DFT results

formula  symmetry  system  functional  calculated E_gap [eV]
Pb2Lu2O7  Fd-3m  start: r²SCAN  GW (G₀W₀@r2SCAN)  2.47